Relaxed structures from a DFT study of Pd at the coincidence interface of Ir(111) with O-terminated α-quartz SiO2(0001)

They can include metastable forms and reference structures, such as a clean host or a free molecule. Learned potentials proposed many of the starting structures, and made any amorphous part.

A periodic cell (Ir107Pd), relaxed in r2SCAN:
108
Lattice="11.5349 0 0 0 11.5349 0 0 0 11.5349" pbc="T T T"
Ir 3.855 0 0.001
Pd 7.689 0 0
Ir 11.524 0 0
Ir 1.922 1.922 0
Ir 5.753 1.936 0
Ir 9.626 1.936 0
Ir 3.849 3.84 0
Ir 7.689 3.834 0
Ir 11.53 3.841 0
Ir 1.922 5.767 0
Ir 5.767 5.767 0
Ir 9.612 5.767 0
Ir 3.849 7.694 0
Ir 7.69 7.7 0
Ir 11.53 7.694 0
Ir 1.922 9.612 0
Ir 5.753 9.598 0
Ir 9.626 9.598 0
Ir 1.922 0 1.923
Ir 5.753 0 1.937
Ir 9.627 0 1.937
Ir 0.001 1.923 1.923
Ir 3.843 1.923 1.923
Ir 7.69 1.938 1.938
Ir 1.922 3.846 1.923
Ir 5.766 3.846 1.924
Ir 9.612 3.846 1.923
Ir 0.002 5.767 1.923
Ir 3.843 5.768 1.923
Ir 7.689 5.767 1.923
Ir 1.922 7.688 1.923
Ir 5.766 7.688 1.924
Ir 9.613 7.688 1.923
Ir 0.001 9.611 1.923
Ir 3.843 9.612 1.923
Ir 7.689 9.598 1.937
Ir 3.849 0 3.841
Ir 7.689 0 3.835
Ir 11.53 -0.001 3.841
Ir 1.922 1.923 3.847
Ir 5.767 1.923 3.847
Ir 9.613 1.923 3.847
Ir -0.001 3.844 3.845
Ir 3.844 3.845 3.846
Ir 7.69 3.841 3.841
Ir 1.922 5.767 3.845
Ir 5.767 5.767 3.847
Ir 9.612 5.767 3.847
Ir 0 7.69 3.845
Ir 3.845 7.69 3.845
Ir 7.689 7.694 3.841
Ir 1.922 9.612 3.847
Ir 5.766 9.612 3.847
Ir 9.612 9.612 3.846
Ir 1.922 0 5.768
Ir 5.767 0 5.768
Ir 9.612 0 5.768
Ir 0.002 1.923 5.768
Ir 3.843 1.922 5.768
Ir 7.689 1.922 5.768
Ir 1.922 3.845 5.768
Ir 5.767 3.847 5.768
Ir 9.612 3.847 5.768
Ir 0 5.767 5.767
Ir 3.845 5.767 5.768
Ir 7.689 5.767 5.768
Ir 1.922 7.69 5.768
Ir 5.767 7.688 5.768
Ir 9.612 7.687 5.768
Ir 0.002 9.612 5.768
Ir 3.842 9.612 5.767
Ir 7.69 9.612 5.768
Ir 3.849 0.001 7.694
Ir 7.69 0 7.7
Ir 11.53 0 7.695
Ir 1.922 1.923 7.689
Ir 5.767 1.923 7.689
Ir 9.613 1.923 7.689
Ir -0.001 3.845 7.69
Ir 3.845 3.844 7.69
Ir 7.69 3.841 7.694
Ir 1.922 5.767 7.69
Ir 5.767 5.767 7.688
Ir 9.612 5.767 7.688
Ir 0 7.689 7.69
Ir 3.845 7.69 7.69
Ir 7.689 7.694 7.694
Ir 1.922 9.612 7.688
Ir 5.766 9.612 7.689
Ir 9.613 9.611 7.688
Ir 1.922 -0.001 9.613
Ir 5.753 0 9.598
Ir 9.626 0 9.598
Ir 0.001 1.923 9.612
Ir 3.843 1.923 9.612
Ir 7.69 1.937 9.598
Ir 1.922 3.847 9.612
Ir 5.766 3.847 9.612
Ir 9.613 3.846 9.612
Ir 0.001 5.767 9.613
Ir 3.843 5.767 9.612
Ir 7.69 5.767 9.613
Ir 1.922 7.688 9.612
Ir 5.767 7.688 9.612
Ir 9.613 7.688 9.612
Ir 0.001 9.612 9.612
Ir 3.843 9.612 9.612
Ir 7.689 9.597 9.597

A periodic cell (Ir108Pd), relaxed in r2SCAN:
109
Lattice="11.5349 0 0 0 11.5349 0 0 0 11.5349" pbc="T T T"
Ir 0.025 0.031 0.017
Ir 3.817 0.033 0.017
Ir 0.025 3.824 0.016
Ir 3.817 3.824 0.016
Pd 1.921 1.927 1.914
Ir 4.268 1.929 1.914
Ir 7.688 1.928 1.913
Ir 11.109 1.928 1.912
Ir 5.809 3.917 1.913
Ir 9.569 3.917 1.913
Ir 1.921 4.273 1.913
Ir 3.909 5.815 1.912
Ir 7.689 5.784 1.912
Ir 11.469 5.817 1.913
Ir 1.921 7.696 1.913
Ir 5.776 7.695 1.912
Ir 9.6 7.696 1.914
Ir 3.909 9.574 1.913
Ir 7.688 9.607 1.914
Ir 11.467 9.576 1.914
Ir 1.921 11.116 1.913
Ir 5.807 11.475 1.913
Ir 9.567 11.474 1.913
Ir 0.025 0.032 3.81
Ir 3.816 0.032 3.81
Ir 0.024 3.824 3.809
Ir 3.816 3.825 3.809
Ir 7.689 3.862 3.849
Ir 5.779 5.786 3.843
Ir 9.598 5.785 3.843
Ir 3.855 7.695 3.849
Ir 7.689 7.695 3.835
Ir 11.522 7.696 3.848
Ir 5.779 9.605 3.843
Ir 9.598 9.606 3.843
Ir 7.688 11.529 3.849
Ir 5.809 1.929 3.901
Ir 9.568 1.928 3.9
Ir 1.92 5.815 3.9
Ir 1.92 9.574 3.9
Ir 1.922 1.929 4.26
Ir 3.909 1.927 5.801
Ir 7.689 1.928 5.77
Ir 11.469 1.928 5.801
Ir 1.921 3.917 5.801
Ir 5.779 3.858 5.771
Ir 9.597 3.859 5.771
Ir 3.851 5.786 5.771
Ir 7.689 5.776 5.759
Ir 11.524 5.786 5.772
Ir 1.919 7.695 5.769
Ir 5.768 7.695 5.761
Ir 9.608 7.696 5.76
Ir 3.85 9.604 5.772
Ir 7.689 9.616 5.76
Ir 11.526 9.606 5.771
Ir 1.921 11.476 5.801
Ir 5.778 11.533 5.771
Ir 9.598 11.532 5.771
Ir 7.688 0.005 7.68
Ir 1.921 1.928 7.681
Ir 5.777 1.929 7.681
Ir 9.6 1.928 7.68
Ir 3.855 3.862 7.681
Ir 7.688 3.851 7.681
Ir 11.521 3.863 7.68
Ir 1.921 5.784 7.68
Ir 5.768 5.776 7.681
Ir 9.608 5.775 7.68
Ir 3.843 7.694 7.681
Ir 7.688 7.696 7.68
Ir 11.534 7.697 7.68
Ir 1.921 9.607 7.681
Ir 5.768 9.617 7.681
Ir 9.609 9.616 7.68
Ir 3.855 11.528 7.681
Ir 11.521 11.53 7.68
Ir 3.908 1.928 9.56
Ir 7.688 1.929 9.591
Ir 11.468 1.93 9.56
Ir 1.92 3.916 9.56
Ir 5.778 3.859 9.59
Ir 9.598 3.858 9.59
Ir 3.851 5.786 9.59
Ir 7.688 5.776 9.601
Ir 11.526 5.787 9.589
Ir 1.922 7.696 9.592
Ir 5.769 7.696 9.601
Ir 9.608 7.697 9.601
Ir 3.852 9.605 9.589
Ir 7.688 9.615 9.602
Ir 11.526 9.605 9.59
Ir 1.921 11.475 9.56
Ir 5.779 11.532 9.59
Ir 9.598 11.533 9.59
Ir 1.919 1.928 11.103
Ir 5.809 1.928 11.461
Ir 9.567 1.928 11.46
Ir 7.688 3.862 11.512
Ir 1.922 5.817 11.462
Ir 5.779 5.785 11.518
Ir 9.598 5.786 11.518
Ir 3.854 7.696 11.513
Ir 7.688 7.696 11.526
Ir 11.521 7.696 11.512
Ir 1.921 9.576 11.46
Ir 5.779 9.606 11.518
Ir 9.598 9.605 11.518
Ir 7.688 11.53 11.512

A periodic cell (Ir77O48PdSi20), relaxed in r2SCAN with the first 25 atoms held:
146
Lattice="9.5154 2.3545 0 -6.7967 7.0634 0 0.8996 0.0481 23.8872" pbc="T T T"
Ir -0.681 1.996 0.01
Ir 1.991 2.03 0.013
Ir 4.711 2.02 0.024
Ir 7.373 2.006 0.012
Ir -2.09 4.313 0.049
Ir -0.788 6.667 0.036
Ir 4.712 6.738 0.035
Ir 0.621 4.396 0.058
Si 3.661 5.939 20.969
Si 1.976 1.242 21.064
Si 6.921 3.018 21.11
Si -1.114 5.531 21.125
O 3.867 4.544 21.793
O -5.101 6.904 21.824
O 6.925 4.425 21.892
O 2.847 6.952 21.947
O -1.066 4.178 21.991
O 1.692 2.418 22.22
O -1.355 6.789 22.16
O 6.952 1.861 22.285
Ir 4.201 4.455 23.779
Ir -5.232 6.776 23.821
Ir 6.935 4.45 23.862
Ir -2.529 6.747 23.866
Ir 2.864 6.812 23.873
Ir 3.34 1.252 2.139
Ir 4.694 3.608 2.122
Ir 7.429 3.608 2.117
Ir -4.811 5.967 2.137
Ir 0.63 5.968 2.127
Ir 1.996 8.316 2.121
Ir 0.632 1.23 2.194
Ir -0.732 3.586 2.203
Ir 2.009 3.605 2.185
Ir -2.102 5.928 2.214
Ir 6.047 5.936 2.177
Ir 3.333 5.956 2.154
Ir -0.732 8.304 2.232
Ir -2.088 2.797 4.377
Ir 0.638 2.801 4.399
Ir 3.349 2.799 4.374
Ir 6.06 2.795 4.4
Ir 8.787 2.803 4.369
Ir -3.449 5.165 4.389
Ir -0.73 5.152 4.385
Ir 1.993 5.156 4.39
Ir 4.702 5.152 4.396
Ir -4.815 7.503 4.379
Ir -2.084 7.513 4.411
Ir 0.635 7.51 4.385
Ir 3.351 7.5 4.404
Ir -0.728 2.017 6.626
Ir 1.993 2.017 6.624
Ir 4.705 2.016 6.631
Ir 7.428 2.024 6.617
Ir -2.082 4.362 6.63
Ir 0.637 4.372 6.613
Ir 3.358 4.369 6.62
Ir 6.065 4.376 6.591
Ir -6.166 6.723 6.604
Ir -3.438 6.721 6.624
Ir -0.714 6.734 6.609
Ir 1.992 6.716 6.617
Ir 4.713 6.72 6.612
Ir 0.628 1.233 8.799
Ir -0.743 3.574 8.829
Ir 4.709 3.571 8.829
Ir 7.443 3.578 8.816
Ir -4.812 5.945 8.759
Ir 0.651 5.93 8.834
Ir 6.109 5.933 8.835
Ir -2.093 5.957 8.845
Ir 2.007 8.261 8.848
Ir 3.358 1.237 8.851
Ir 1.985 3.562 8.891
Ir 3.359 5.899 8.877
Ir -0.713 8.261 8.861
Ir 8.789 2.745 10.946
Ir 6.124 2.784 10.949
Ir -3.459 5.224 10.949
Ir 3.386 2.828 11.012
Ir 0.567 2.857 11.002
Ir 2.02 5.144 11.026
Ir 4.79 5.126 10.985
Ir -0.752 5.176 10.958
Ir -2.038 7.518 11.046
Ir 0.65 7.494 11.049
Ir 3.403 7.489 10.964
Pd 1.986 0.503 11.09
Ir -2.087 2.862 11.267
O 4.866 7.661 12.686
O 9.526 2.518 12.769
O -0.597 2.727 12.816
O 5.95 5.268 12.809
O 3.344 2.793 12.954
O 1.992 5.152 12.97
O 0.689 7.463 13.02
O -2.098 7.596 13.011
Si 5.485 6.568 13.749
Si -0.274 1.402 13.771
Si 1.026 6.112 13.849
Si 4.327 1.873 13.854
O 5.604 2.759 14.318
O -0.301 5.286 14.285
O 1.058 1.752 14.582
O -2.854 4.934 14.571
O 4.383 5.978 14.736
O 8.092 3.321 14.792
O 3.581 1.422 15.216
O 1.831 6.489 15.202
Si -1.462 5.108 15.388
Si 6.694 2.929 15.494
Si 2.069 1.26 15.731
Si 3.21 5.944 15.837
O -4.997 6.784 16.134
O -1.297 3.749 16.256
O 6.747 1.567 16.351
O 3.027 4.435 16.374
O -1.414 6.354 16.422
O 6.413 4.16 16.518
O 1.838 2.171 17.038
O 3.581 6.903 17.07
Si 7.364 5.215 17.312
Si -0.649 7.479 17.314
Si 3.985 8.401 17.474
Si 2.435 3.558 17.601
O 0.615 6.869 18.127
O 2.727 9.211 18.059
O 6.381 6.119 18.205
O -1.098 2.14 18.286
O 1.224 4.345 18.326
O -1.738 8.081 18.351
O 3.629 3.23 18.627
O -4.394 6 18.622
Si 9.181 3.336 19.088
Si 1.226 5.754 19.125
Si -3.548 4.826 19.344
Si 4.445 2.081 19.405
O 2.757 5.947 19.615
O 0.985 1.547 19.825
O -2.231 5.497 19.975
O 8.23 2.738 20.235
O 5.644 2.816 20.175
O 0.325 5.733 20.45
O 3.484 1.357 20.491
O 5.121 6.484 20.523

A periodic cell (Ir77O48PdSi20), relaxed in r2SCAN with the first 25 atoms held:
146
Lattice="9.5154 2.3545 0 -6.7967 7.0634 0 0.8996 0.0481 23.8872" pbc="T T T"
Ir -0.681 1.996 0.01
Ir 1.991 2.03 0.013
Ir 4.711 2.02 0.024
Ir 7.373 2.006 0.012
Ir -2.09 4.313 0.049
Ir -0.788 6.667 0.036
Ir 4.712 6.738 0.035
Ir 0.621 4.396 0.058
Si 3.661 5.939 20.969
Si 1.976 1.242 21.064
Si 6.921 3.018 21.11
Si -1.114 5.531 21.125
O 3.867 4.544 21.793
O -5.101 6.904 21.824
O 6.925 4.425 21.892
O 2.847 6.952 21.947
O -1.066 4.178 21.991
O 1.692 2.418 22.22
O -1.355 6.789 22.16
O 6.952 1.861 22.285
Ir 4.201 4.455 23.779
Ir -5.232 6.776 23.821
Ir 6.935 4.45 23.862
Ir -2.529 6.747 23.866
Ir 2.864 6.812 23.873
Ir 3.333 1.258 2.138
Ir 4.683 3.612 2.117
Ir 7.418 3.608 2.12
Ir -4.82 5.971 2.139
Ir 0.622 5.971 2.129
Ir 1.986 8.318 2.12
Ir 0.622 1.234 2.194
Ir -0.739 3.589 2.202
Ir 2.001 3.607 2.185
Ir -2.11 5.934 2.211
Ir 6.036 5.942 2.176
Ir 3.324 5.959 2.155
Ir -0.745 8.307 2.234
Ir -2.112 2.809 4.37
Ir 0.618 2.808 4.401
Ir 3.331 2.81 4.383
Ir 6.052 2.803 4.402
Ir 8.77 2.812 4.367
Ir -3.468 5.173 4.391
Ir -0.751 5.158 4.385
Ir 1.972 5.165 4.387
Ir 4.684 5.156 4.387
Ir -4.832 7.511 4.372
Ir -2.111 7.517 4.42
Ir 0.615 7.517 4.384
Ir 3.332 7.506 4.408
Ir -0.758 2.03 6.624
Ir 1.97 2.024 6.617
Ir 4.68 2.034 6.612
Ir 7.4 2.033 6.624
Ir -2.115 4.371 6.631
Ir 0.609 4.386 6.609
Ir 3.332 4.385 6.623
Ir 6.031 4.388 6.593
Ir -6.191 6.73 6.601
Ir -3.464 6.731 6.627
Ir -0.745 6.748 6.606
Ir 1.965 6.726 6.621
Ir 4.683 6.733 6.625
Ir 0.596 1.242 8.78
Ir -0.782 3.591 8.822
Ir 4.662 3.579 8.831
Ir 7.397 3.601 8.816
Ir -4.844 5.956 8.783
Ir -2.123 5.961 8.841
Ir 0.617 5.953 8.843
Ir 1.944 8.289 8.804
Ir 3.302 1.238 8.884
Ir 1.943 3.588 8.877
Ir 3.317 5.921 8.876
Ir 6.059 5.957 8.858
Ir -0.773 8.279 8.857
Ir 6.066 2.8 10.945
Ir 8.738 2.787 10.916
Ir 1.887 0.519 10.973
Ir 3.315 2.815 11.023
Ir 0.54 2.854 10.986
Ir 1.955 5.137 11.008
Ir 4.758 5.123 10.998
Ir -3.506 5.244 10.973
Ir -0.809 5.195 10.961
Ir 0.571 7.515 11.038
Ir -2.112 7.54 11.051
Pd 3.321 7.475 11.095
Ir -2.12 2.862 11.262
O 0.366 0.205 12.631
O -0.574 2.668 12.801
O 5.982 5.223 12.825
O -4.338 5.362 12.796
O 1.997 5.181 12.944
O 3.35 2.822 12.975
O 0.712 7.494 13.009
O -2.114 7.603 13.018
Si -0.153 1.341 13.704
Si 1.038 6.139 13.835
Si 5.592 6.519 13.809
Si 4.336 1.887 13.858
O 5.64 2.747 14.296
O -0.283 5.302 14.271
O 1.083 1.772 14.613
O 8.187 3.097 14.608
O 4.382 5.971 14.696
O -2.773 4.749 14.757
O 3.611 1.446 15.236
O 1.848 6.501 15.188
Si 6.793 2.904 15.41
Si -1.357 5.088 15.453
Si 2.102 1.269 15.753
Si 3.229 5.94 15.813
O -4.974 6.791 16.136
O 6.608 4.22 16.346
O 6.787 1.607 16.366
O -1.071 3.786 16.375
O 3.031 4.435 16.36
O -1.361 6.385 16.42
O 3.613 6.891 17.048
O 1.86 2.172 17.063
Si -2.048 2.87 17.293
Si -0.618 7.515 17.319
Si 4.014 8.385 17.465
Si 2.444 3.574 17.603
O 0.635 6.901 18.143
O 2.753 9.174 18.073
O 6.422 6.092 18.162
O -1.098 2.088 18.314
O 1.235 4.363 18.326
O -1.727 8.106 18.342
O 3.643 3.257 18.629
O -4.358 5.973 18.602
Si 9.191 3.291 19.104
Si 1.23 5.769 19.13
Si -3.524 4.787 19.317
Si 4.446 2.095 19.402
O 2.76 5.96 19.616
O 0.986 1.533 19.828
O -2.219 5.469 19.965
O 5.646 2.825 20.175
O 8.236 2.703 20.252
O 3.482 1.365 20.482
O 0.326 5.739 20.453
O 5.127 6.453 20.492

A periodic cell (Ir77O48PdSi20), relaxed in r2SCAN with the first 25 atoms held:
146
Lattice="9.5154 2.3545 0 -6.7967 7.0634 0 0.8996 0.0481 23.8872" pbc="T T T"
Ir -0.681 1.996 0.01
Ir 1.991 2.03 0.013
Ir 4.711 2.02 0.024
Ir 7.373 2.006 0.012
Ir -2.09 4.313 0.049
Ir -0.788 6.667 0.036
Ir 4.712 6.738 0.035
Ir 0.621 4.396 0.058
Si 3.661 5.939 20.969
Si 1.976 1.242 21.064
Si 6.921 3.018 21.11
Si -1.114 5.531 21.125
O 3.867 4.544 21.793
O -5.101 6.904 21.824
O 6.925 4.425 21.892
O 2.847 6.952 21.947
O -1.066 4.178 21.991
O 1.692 2.418 22.22
O -1.355 6.789 22.16
O 6.952 1.861 22.285
Ir 4.201 4.455 23.779
Ir -5.232 6.776 23.821
Ir 6.935 4.45 23.862
Ir -2.529 6.747 23.866
Ir 2.864 6.812 23.873
Ir 3.337 1.254 2.14
Ir 4.691 3.61 2.119
Ir 7.426 3.606 2.12
Ir -4.816 5.97 2.137
Ir 0.628 5.97 2.128
Ir 1.993 8.319 2.121
Ir 0.63 1.23 2.196
Ir -0.732 3.588 2.203
Ir 2.007 3.606 2.186
Ir -2.105 5.93 2.212
Ir 6.044 5.94 2.176
Ir 3.331 5.959 2.155
Ir -0.736 8.304 2.231
Ir -2.1 2.805 4.366
Ir 0.632 2.805 4.397
Ir 3.344 2.801 4.379
Ir 6.059 2.802 4.392
Ir 8.783 2.813 4.379
Ir -3.456 5.169 4.389
Ir -0.737 5.155 4.386
Ir 1.986 5.159 4.388
Ir 4.696 5.151 4.389
Ir -4.813 7.502 4.384
Ir -2.09 7.515 4.412
Ir 0.629 7.513 4.382
Ir 3.34 7.498 4.415
Ir -0.741 2.018 6.624
Ir 1.988 2.024 6.617
Ir 4.703 2.025 6.619
Ir 7.416 2.027 6.624
Ir -2.091 4.367 6.632
Ir 0.626 4.379 6.614
Ir 3.353 4.374 6.619
Ir 6.055 4.377 6.597
Ir -6.173 6.728 6.599
Ir -3.442 6.727 6.632
Ir -0.725 6.741 6.614
Ir 1.98 6.721 6.623
Ir 4.709 6.728 6.613
Ir 0.621 1.248 8.78
Ir -0.75 3.587 8.802
Ir 4.69 3.57 8.827
Ir 7.427 3.589 8.827
Ir -4.821 5.949 8.766
Ir 0.635 5.934 8.838
Ir 6.105 5.948 8.84
Ir 1.979 8.262 8.841
Ir 3.335 1.233 8.879
Ir 1.964 3.593 8.882
Ir -2.094 5.945 8.857
Ir 3.352 5.904 8.873
Ir -0.74 8.25 8.875
Ir 8.781 2.757 10.939
Ir 1.912 0.501 10.965
Ir 0.559 2.828 10.97
Ir 3.338 2.805 11.019
Ir 6.097 2.791 10.953
Ir 2.032 5.146 11.017
Ir 4.775 5.134 10.983
Ir -3.518 5.238 10.953
Ir -2.102 7.548 11.043
Ir 0.646 7.528 11.041
Ir 3.384 7.499 10.963
Pd -0.767 5.187 11.125
Ir -2.109 2.812 11.273
O 0.336 0.261 12.685
O 4.876 7.625 12.718
O -0.593 2.72 12.791
O 5.955 5.238 12.813
O 3.324 2.798 12.969
O 1.959 5.137 12.952
O 0.692 7.472 13.011
O -2.126 7.583 13.009
Si -0.196 1.405 13.731
Si 1.016 6.115 13.836
Si 5.493 6.526 13.766
Si 4.308 1.863 13.852
O 5.602 2.73 14.298
O -0.32 5.304 14.269
O 8.128 3.168 14.619
O -2.857 4.885 14.611
O 1.027 1.833 14.661
O 4.38 5.921 14.734
O 3.566 1.417 15.218
O 1.833 6.476 15.185
Si 6.748 2.889 15.418
Si -1.454 5.112 15.395
Si 2.063 1.268 15.758
Si 3.203 5.915 15.828
O -5.031 6.786 16.116
O 6.778 1.56 16.33
O -1.231 3.772 16.278
O 6.525 4.161 16.404
O 3 4.413 16.376
O -1.421 6.372 16.413
O 1.867 2.14 17.096
O 3.588 6.879 17.053
Si 7.415 5.198 17.284
Si -0.641 7.489 17.302
Si 3.997 8.374 17.459
Si 2.432 3.554 17.626
O 0.611 6.864 18.121
O 2.748 9.16 18.091
O 6.404 6.056 18.198
O -1.063 2.097 18.25
O 1.219 4.339 18.346
O -1.728 8.108 18.332
O 3.64 3.256 18.647
O -4.348 5.963 18.569
Si 9.193 3.307 19.088
Si 1.223 5.758 19.129
Si -3.528 4.788 19.32
Si 4.447 2.086 19.404
O 2.754 5.953 19.615
O 0.985 1.54 19.827
O -2.218 5.469 19.961
O 8.227 2.735 20.233
O 5.643 2.813 20.182
O 3.482 1.351 20.479
O 0.325 5.749 20.457
O 5.12 6.475 20.502

A periodic cell (Ir77O48PdSi20), relaxed in r2SCAN with the first 25 atoms held:
146
Lattice="9.5154 2.3545 0 -6.7967 7.0634 0 0.8996 0.0481 23.8872" pbc="T T T"
Ir -0.681 1.996 0.01
Ir 1.991 2.03 0.013
Ir 4.711 2.02 0.024
Ir 7.373 2.006 0.012
Ir -2.09 4.313 0.049
Ir -0.788 6.667 0.036
Ir 4.712 6.738 0.035
Ir 0.621 4.396 0.058
Si 3.661 5.939 20.969
Si 1.976 1.242 21.064
Si 6.921 3.018 21.11
Si -1.114 5.531 21.125
O 3.867 4.544 21.793
O -5.101 6.904 21.824
O 6.925 4.425 21.892
O 2.847 6.952 21.947
O -1.066 4.178 21.991
O 1.692 2.418 22.22
O -1.355 6.789 22.16
O 6.952 1.861 22.285
Ir 4.201 4.455 23.779
Ir -5.232 6.776 23.821
Ir 6.935 4.45 23.862
Ir -2.529 6.747 23.866
Ir 2.864 6.812 23.873
Ir 3.337 1.255 2.14
Ir 4.689 3.609 2.12
Ir 7.423 3.61 2.12
Ir -4.816 5.969 2.137
Ir 0.627 5.969 2.128
Ir 1.991 8.318 2.122
Ir 0.628 1.235 2.195
Ir -0.733 3.591 2.204
Ir 2.003 3.608 2.188
Ir -2.105 5.93 2.214
Ir 6.042 5.941 2.176
Ir 3.327 5.957 2.156
Ir -0.736 8.305 2.232
Ir -2.102 2.806 4.366
Ir 0.621 2.801 4.412
Ir 3.341 2.802 4.374
Ir 6.057 2.803 4.397
Ir 8.779 2.807 4.37
Ir -3.457 5.171 4.393
Ir -0.739 5.164 4.394
Ir 1.99 5.156 4.4
Ir 4.695 5.153 4.387
Ir -4.822 7.508 4.375
Ir -2.094 7.519 4.412
Ir 0.627 7.515 4.383
Ir 3.343 7.504 4.405
Ir -0.744 2.019 6.63
Ir 1.986 2.023 6.621
Ir 4.698 2.027 6.624
Ir 7.411 2.028 6.631
Ir -2.097 4.363 6.629
Ir 0.62 4.379 6.611
Ir 3.347 4.376 6.622
Ir 6.052 4.377 6.602
Ir -6.178 6.728 6.6
Ir -3.448 6.726 6.625
Ir -0.729 6.744 6.616
Ir 1.975 6.723 6.612
Ir 4.701 6.729 6.613
Ir 0.616 1.245 8.782
Ir -0.766 3.585 8.829
Ir 4.689 3.575 8.825
Ir 7.419 3.576 8.834
Ir 0.631 5.94 8.841
Ir 6.089 5.923 8.838
Ir -4.823 5.952 8.763
Ir -2.106 5.952 8.848
Ir 1.964 8.264 8.845
Ir 3.346 1.241 8.884
Ir 1.964 3.585 8.878
Ir 3.344 5.907 8.87
Ir -0.746 8.277 8.867
Ir 8.826 2.753 10.923
Ir 1.921 0.502 10.969
Ir 0.561 2.846 10.986
Ir 3.315 2.81 11.015
Ir -3.485 5.246 10.967
Ir -0.774 5.19 10.959
Ir 2.007 5.157 11.017
Ir 4.758 5.157 10.973
Ir -2.108 7.514 11.049
Ir 0.645 7.489 11.038
Ir 3.389 7.493 10.963
Pd 6.1 2.793 11.134
Ir -2.086 2.891 11.257
O 0.332 0.257 12.692
O 4.874 7.611 12.716
O -0.596 2.717 12.804
O 5.957 5.225 12.788
O 3.345 2.818 12.96
O 1.978 5.154 12.96
O 0.704 7.488 13.01
O -2.108 7.605 13.011
Si -0.198 1.401 13.736
Si 1.027 6.13 13.836
Si 5.498 6.507 13.757
Si 4.315 1.881 13.853
O 5.604 2.748 14.31
O -0.312 5.318 14.262
O 8.133 3.162 14.633
O -2.844 4.867 14.591
O 1.03 1.832 14.66
O 4.391 5.907 14.734
O 3.568 1.428 15.213
O 1.844 6.488 15.187
Si 6.751 2.892 15.43
Si -1.448 5.112 15.384
Si 2.067 1.271 15.757
Si 3.211 5.917 15.827
O -5.019 6.788 16.117
O 6.774 1.56 16.335
O -1.223 3.775 16.273
O 6.531 4.164 16.415
O 2.999 4.418 16.379
O -1.426 6.371 16.404
O 1.869 2.141 17.095
O 3.6 6.882 17.05
Si 7.423 5.207 17.285
Si -0.646 7.484 17.3
Si 4 8.379 17.458
Si 2.434 3.554 17.627
O 0.607 6.856 18.117
O 2.747 9.166 18.083
O 6.411 6.069 18.193
O -1.058 2.108 18.257
O -1.731 8.101 18.334
O 1.22 4.334 18.351
O 3.643 3.255 18.645
O -4.352 5.97 18.577
Si 9.194 3.31 19.087
Si 1.222 5.756 19.129
Si -3.529 4.793 19.32
Si 4.447 2.084 19.404
O 2.753 5.954 19.615
O 0.986 1.538 19.827
O -2.219 5.474 19.963
O 8.226 2.736 20.23
O 5.644 2.811 20.182
O 3.482 1.352 20.481
O 0.326 5.749 20.457
O 5.12 6.473 20.5
